Calculated properties

| crystal | symmetry | functional | result |
|---|---|---|---|
| Sn3Cu2In | P-6m2 | PBEsol | DOS within ~0.2 eV of EF 0.419 states/eV per atom; Drude plasma energy ħω_p averaged over directions 8.123 eV; in-plane Drude plasma frequency 8.442 eV; intraband plasma frequency ωp (E ∥ c) 7.445 eV; directionally averaged resistivity–mean free path product 8.729 10⁻¹⁶ Ω m²; ab-plane ρ × λ 8.379 10⁻¹⁶ Ω m² |
| CaH2 (calcium hydride) | P42/mnm | HSE06 | computed smallest direct gap 4.011 eV |